Computed values

Au substituting for Ag (next to 5 Ag and 7 Pt) in Pt7Ag5 (space group P2/m) (1 in 10) was studied in MACE-MPA-0 (machine-learned potential), where its substitutional energy equals -0.03 eV.
A P dopant on a Te site (site 1 of 4) in PtSTe (space group Pm) (1/8 substitution) was studied in r2SCAN+D3(BJ), where its substitutional energy equals 0.10 eV.